Computed values

We ran HSE06 on an As dangling bond (backed by one As, one Ga and one In) near the interface of Al2O3 on As-terminated In0.5Ga0.5As(001) (1.3 Å into the In0.5Ga0.5As from interface 2, the lower As-terminated (001) face of In0.5Ga0.5As against Al2O3) (remark: one site in one model; one charge is only metastable; this method failed its lab check on Si and SiC) and found that its energy of the 0/-1 transition level relative to the valence-band edge of In0.5Ga0.5As is -0.17 eV, its depth of the (0/-1) level below the In0.5Ga0.5As conduction band minimum is 0.69 eV, its (0/-1) charge transition level above the VBM of amorphous Al2O3 is 3.41 eV and its trap depth below the conduction band of amorphous Al2O3, 0/-1 transition is 2.03 eV.